A surface Ge atom (bonded to 2 Ge, and to 2 O of the adsorbate; 1.6 Å below the adsorbate-free surface's top heavy atom) beside reacted RuO4 (turned into HO4Ru (with H from the slab, on Ge)) on OH/H-terminated Ge(100)-(2×1) (one of each per dimer, all OH on the same side of the dimer row) (θ = 0.78 nm⁻²) was studied in r²SCAN ΔSCF on r²SCAN+rVV10 geometries (remark: its lab check passed, but had no case like this; a 3p hole stands in for the 3d one; other products may be lower), where its BE(Ge 3d5/2) relative to E_vac of the surface prior to adsorption (single-line experimental calibration) equals 34.74 eV, its Ge 3d5/2 binding energy shift relative to the substrate peak equals 0.89 eV, its initial-state contribution to the substrate-referenced germanium 3d5/2 binding-energy shift equals 0.43 eV and its final-state (screening) contribution to the Ge 3d5/2 binding energy shift from the substrate line equals 0.46 eV.
A surface Ge atom (bonded to Si and 2 Ge, and to O of the adsorbate; 0.6 Å below the adsorbate-free surface's top heavy atom) beside intact adsorbed O3 on bare Si0.5Ge0.5(100), with buckled dimers (p(2×2)) (coverage 0.82 per nm²) was studied in HSE06 ΔSCF on r²SCAN+rVV10 geometries (remark: one random arrangement of the alloy; a 3p hole stands in for the 3d one; at best metastable, as a reacted form is lower), where its BE(Ge 3d5/2) relative to E_vac of the surface prior to adsorption (single-line experimental calibration) equals 34.45 eV and its Ge 3d5/2 binding energy shift relative to the substrate peak equals 0.51 eV.
Within HSE06 ΔSCF on r²SCAN+rVV10 geometries, a Ge atom (in GeH3; bonded to 3 H, and to O of the surface) of reacted GeH4 (split into GeH3 (on O) and H (on Hf)) on bare monoclinic HfO2(001) (coverage 0.95 per nm²) (remark: its lab check passed, but had no case like this; the surface is metastable, as it has a lower form; a 3p hole stands in for the 3d one; other products may be lower) is found to have a BE(Ge 3d5/2) relative to E_vac of the surface prior to adsorption (single-line experimental calibration) of 36.67 eV.